{"compound": "La2NiZnSi2", "space_group": "No. 25", "system": "on the lattice of Y2NiZnSi2", "method": "DFT (PBEsol)", "electronic density of states near the Fermi level (within about 0.2 eV) [states/eV per atom]": 0.689, "intraband plasma frequency ωp (isotropic average) [eV]": 3.011, "orientation-averaged ρλ product [10⁻¹⁶ Ω m²]": 18.56}
{"compound": "W3Ti", "space_group": "No. 40", "system": "on the lattice of W3Mo", "method": "rMS-RPBEl", "remark": "doubtful", "electronic density of states near the Fermi level (within about 0.2 eV) [states/eV per atom]": 0.903}